Simulation summary

amorphous In-Zn mixed oxide with a molar In-to-Zn ratio of 5:1, In atom (neighbours O at 2.14, 2.15, 2.19, 2.20, 2.25 and 2.32 Å; nearest metal In at 3.27 Å; 2.37 Å from the defect) at interstitial H (charge +1; as a hydroxyl; nearest metals Zn at 2.3 Å, In at 2.4 Å, In at 2.4 Å, In at 2.6 Å and In at 3.7 Å) by HSE06 ΔSCF on r²SCAN geometries (remark: not checked against measurements; a learned potential made the glass; without the cell's charged background, about 0.2 eV higher per unit of positive charge) → In 3d binding energy relative to the average for indium in the defect-free film 0.11 eV
amorphous In-Ga-Zn oxide (In:Ga:Zn = 2:1:2), In atom (with a share of the trapped electrons; neighbours O at 2.07, 2.22, 2.27 and 2.46 Å; nearest metal In at 2.87 Å; 2.97 Å from the defect) at interstitial H (charge -1; as a hydroxyl; nearest metals Zn at 2.5 Å, In at 2.8 Å, In at 3.0 Å, In at 3.1 Å and Zn at 3.2 Å) by LAK ΔSCF on r²SCAN geometries (remark: not checked against measurements; a learned potential made the glass; metals trap two of the electrons, and in HSE06 such forms are almost never as stable as charge +1; without the cell's charged background, about 0.2 eV higher per unit of positive charge) → In 3d binding energy relative to the average for indium in the defect-free film -0.40 eV
zinc-blende indium(III) phosphide, V_P-Be_In, charge 0, atom: In with 3 P at 2.60 to 2.66 Å and 1 In at 3.17 Å, 2.1 Å from the defect by r²SCAN ΔSCF (remark: such values missed their lab check, which had only other elements; one k-point can split like atoms by about 0.3 eV) → In 3d XPS chemical shift relative to the defect-free host -0.07 eV, initial-state In 3d binding-energy shift with respect to the pristine crystal 0.10 eV, final-state term of the In 3d CLS (referenced to the defect-free bulk) -0.17 eV
a-InGaZnO (In:Ga:Zn = 2:1:1), In atom (with a share of the trapped electrons; neighbours O at 2.17, 2.21, 2.25 and 2.44 Å; nearest metal Ga at 3.18 Å; 4.09 Å from the defect) at interstitial H (charge -1; as a hydroxyl; nearest metals Ga at 2.2 Å, Zn at 2.3 Å, In at 2.4 Å, In at 3.0 Å and In at 3.0 Å) by r²SCAN ΔSCF (remark: not checked against measurements; a learned potential made the glass; it may ionize in a larger cell; metals trap two of the electrons, and in HSE06 such forms are almost never as stable as charge +1; without the cell's charged background, about 0.2 eV higher per unit of positive charge) → In 3d binding energy relative to the average for indium in the defect-free film -0.95 eV
amorphous In-Ga-Zn oxide (In:Ga:Zn = 3:2:1), In atom (with a share of the trapped electrons; neighbours O at 2.11, 2.22 and 2.25 Å; nearest metal In at 2.92 Å; 2.64 Å from the defect) at interstitial H (charge -1; as a hydroxyl; nearest metals Ga at 2.3 Å, Ga at 2.5 Å, In at 2.6 Å, In at 3.1 Å and In at 3.2 Å) by LAK ΔSCF on r²SCAN geometries (remark: not checked against measurements; a learned potential made the glass; metals trap two of the electrons, and in HSE06 such forms are almost never as stable as charge +1; includes a lasting rearrangement of the glass; without the cell's charged background, about 0.2 eV higher per unit of positive charge) → In 3d binding energy relative to the average for indium in the defect-free film -0.24 eV
amorphous In-Zn mixed oxide with a molar In-to-Zn ratio of 2:1, In atom (neighbours O at 2.07, 2.11, 2.21 and 2.24 Å; H at 1.75 Å; nearest metal Zn at 3.25 Å; 1.75 Å from the defect) at an O vacancy holding two H (charge 0; as two H on metals; the missing O was bonded to 4 In; nearest metals In at 2.1 Å, In at 2.3 Å, In at 2.4 Å, In at 2.8 Å and Zn at 3.7 Å) by r²SCAN ΔSCF (remark: not checked against measurements; a learned potential made the glass) → In 3d binding energy relative to the average for indium in the defect-free film 0.06 eV
amorphous HfO2 on amorphous InGaZnO4, In atom (bonded to 3 O at 2.11 to 2.25 Å and 1 Ga at 2.64 Å; 3.3 Å from the defect's centre; 6.2 Å into the amorphous InGaZnO4 from the other interface) at an O vacancy with added 2 H (charge +2; 5.1 Å into the amorphous InGaZnO4 from the interface) in a stack by HSE06 ΔSCF (remark: atoms' shifts narrowly missed their lab check; one small model of the interface; includes a wider rearrangement of the stack; the passivant doesn't stay bonded at the defect) → In 3d core-level shift with respect to the mean binding energy in the interior of a-InGaZnO₄ without the defect 0.52 eV
low-density a-InGaZnO₄ model with ρ = 4.75 g·cm⁻³, In atom (with a share of the trapped electrons; neighbours O at 2.13, 2.14, 2.14, 2.19 and 2.38 Å; nearest metal Zn at 2.88 Å; 2.39 Å from the defect) at an O vacancy holding one H (charge -1; as H on metal; the missing O was bonded to 2 In, 1 Ga and 1 Zn; nearest metals In at 1.7 Å, Ga at 2.0 Å, In at 2.4 Å, Zn at 2.7 Å and Zn at 3.4 Å) by HSE06 ΔSCF on r²SCAN geometries (remark: not checked against measurements; a learned potential made the glass; it may ionize in a larger cell; metals trap two of the electrons, and in HSE06 such forms are almost never as stable as charge +1; without the cell's charged background, about 0.2 eV higher per unit of positive charge) → In 3d binding energy relative to the average for indium in the defect-free film -0.56 eV
a-InGaZnO (In:Ga:Zn = 2:1:3), In atom (neighbours O at 2.13, 2.16, 2.18, 2.23 and 2.26 Å; H at 1.96 Å; nearest metal Zn at 3.08 Å; 1.96 Å from the defect) at an O vacancy holding two H (charge 0; as two H on metals; the missing O was bonded to 3 In and 1 Zn; nearest metals In at 2.0 Å, In at 2.1 Å, Zn at 2.5 Å, In at 2.6 Å and Zn at 3.2 Å) by LAK ΔSCF on r²SCAN geometries (remark: not checked against measurements; a learned potential made the glass) → In 3d binding energy relative to the average for indium in the defect-free film 0.04 eV
amorphous In-Ga-Zn oxide (In:Ga:Zn = 3:1:1), In atom (with a share of the trapped electrons; neighbours O at 2.12, 2.16 and 2.25 Å; nearest metal Zn at 2.80 Å; 1.58 Å from the defect) at an O vacancy with one H 2.2 Å away (charge -1; as H on metal; the missing O was bonded to 2 In and 1 Zn; the metals nearest to the vacant site are In at 1.6 Å, Zn at 1.7 Å, In at 2.4 Å, Ga at 3.3 Å and In at 3.5 Å) by HSE06 ΔSCF on r²SCAN geometries (remark: not checked against measurements; a learned potential made the glass; it may ionize in a larger cell; metals trap two of the electrons, and in HSE06 such forms are almost never as stable as charge +1; without the cell's charged background, about 0.2 eV higher per unit of positive charge) → In 3d binding energy relative to the average for indium in the defect-free film -0.48 eV
amorphous In-Ga mixed oxide with a molar In-to-Ga ratio of 1:2, In atom (with a share of the trapped electrons; neighbours O at 2.12, 2.18, 2.20 and 2.26 Å; nearest metal In at 2.92 Å; 3.71 Å from the defect) at interstitial H (charge -1; as a hydroxyl; nearest metals In at 2.5 Å, In at 2.5 Å, In at 2.5 Å, Ga at 2.9 Å and Ga at 3.1 Å) by HSE06 ΔSCF on r²SCAN geometries (remark: not checked against measurements; a learned potential made the glass; metals trap two of the electrons, and in HSE06 such forms are almost never as stable as charge +1; includes a lasting rearrangement of the glass; without the cell's charged background, about 0.2 eV higher per unit of positive charge) → In 3d binding energy relative to the average for indium in the defect-free film -0.33 eV
a-InGaZnO (In:Ga:Zn = 5:1:3), In atom (neighbours O at 2.03, 2.09, 2.12 and 2.39 Å; H at 1.80 Å; nearest metal Zn at 3.25 Å; 1.8 Å from the defect) at an O vacancy holding two H (charge 0; as two H on metals; the missing O was bonded to 2 In, 1 Ga and 1 Zn; nearest metals Zn at 2.1 Å, Ga at 2.1 Å, In at 2.2 Å, In at 2.3 Å and In at 3.4 Å) by HSE06 ΔSCF on r²SCAN geometries (remark: not checked against measurements; a learned potential made the glass) → In 3d binding energy relative to the average for indium in the defect-free film -0.38 eV
amorphous In₂O₃ (a-In₂O₃), In atom (neighbours O at 2.06, 2.08, 2.09, 2.20 and 2.29 Å; nearest metal In at 3.00 Å; 2.47 Å from the defect) at an O vacancy (charge +2; the missing O was bonded to 4 In; nearest metals In at 2.5 Å, In at 2.5 Å, In at 2.5 Å, In at 2.7 Å and In at 3.5 Å) by HSE06 ΔSCF on r²SCAN geometries (remark: not checked against measurements; a learned potential made the glass; without the cell's charged background, about 0.2 eV higher per unit of positive charge) → In 3d binding energy relative to the average for indium in the defect-free film 0.09 eV
amorphous In-Ga-Zn oxide (In:Ga:Zn = 2:3:1), In atom (with a share of the trapped electrons; neighbours O at 2.08, 2.16, 2.16 and 2.51 Å; nearest metal Ga at 2.71 Å; 1.9 Å from the defect) at an O vacancy (charge 0; the missing O was bonded to 2 In and 2 Ga; nearest metals In at 1.9 Å, Ga at 1.9 Å, Ga at 2.4 Å, In at 2.4 Å and In at 3.6 Å) by r²SCAN ΔSCF (remark: not checked against measurements; a learned potential made the glass) → In 3d binding energy relative to the average for indium in the defect-free film -0.64 eV
amorphous In-Ga oxide (In:Ga = 1:1), nearest metal to an H on metal at an O vacancy holding one H (charge +1) by r²SCAN ΔSCF (remark: not checked against measurements; a learned potential made the glass; without the cell's charged background, about 0.2 eV higher per unit of positive charge; some sites aren't minima in HSE06; some sites include a lasting rearrangement of the glass) → In 3d core-level shift (CLS) averaged over 7 In sites and referenced to the mean In binding energy in the defect-free film 0.22 eV, In 3d CLS (min. of 7 In sites, site BE minus average In BE in the defect-free film) -0.15 eV, In 3d binding energy minus its mean over In atoms in the defect-free film, highest of 7 sites where the atom in question is In 0.52 eV, chemical shift of the In 3d binding energy with respect to its average in the defect-free film, averaged over the 3 In atoms bound to 4 O and 1 H 0.32 eV, chemical shift of the In 3d binding energy with respect to its average in the defect-free film, averaged over the 3 In atoms bound to 5 O and 1 H 0.07 eV
amorphous In-Zn mixed oxide with a molar In-to-Zn ratio of 1:2, In atom (with a share of the trapped electrons; neighbours O at 2.22, 2.23 and 2.26 Å; nearest metal Zn at 2.87 Å; 4.03 Å from the defect) at an O vacancy holding one H (charge -1; as H on metal; the missing O was bonded to 4 Zn; nearest metals Zn at 1.7 Å, Zn at 1.8 Å, Zn at 2.3 Å, Zn at 3.2 Å and Zn at 3.4 Å) by r²SCAN ΔSCF (remark: not checked against measurements; a learned potential made the glass; it may ionize in a larger cell; metals trap two of the electrons, and in HSE06 such forms are almost never as stable as charge +1; includes a lasting rearrangement of the glass; without the cell's charged background, about 0.2 eV higher per unit of positive charge) → In 3d binding energy relative to the average for indium in the defect-free film -0.26 eV